Calculations on an α-In2Se3-type monolayer of In2S3 (in a form that is polar, but stacked as AbBaC, on its own relaxed lattice) with r²SCAN+rVV10 (remark: not checked against measurements) yield an energy relative to the polar phase of 4.87 meV per 5-atom cell.
Calculations on a 2D Ga2Se3 monolayer of the α-In2Se3 structure type (at -4% biaxial strain, in a form that is polar, but stacked as AbBaC, on the polar form's lattice) with DFT-LDA (remark: not checked against measurements; the gap closes away from the polar form, so it's sensitive to the k-mesh) yield an energy relative to the polar phase of 24.92 meV per 5-atom cell.
With DFT-LDA, we obtain for a 2D Ga2S3 monolayer of the α-In2Se3 structure type (at +1% biaxial strain, in a form that is polar, but stacked as AbBaC, on the polar form's lattice) (remark: not checked against measurements) an energy relative to the polar phase of 6.86 meV per 5-atom cell.
With r2SCAN meta-GGA, we obtain for monolayer α-In2Se3 (at -2% biaxial strain, in a form with sixfold metals and the middle anion moved along a lattice vector, on the polar form's lattice) (remark: not checked against measurements) an energy relative to the polar phase of 5.60 meV per 5-atom cell.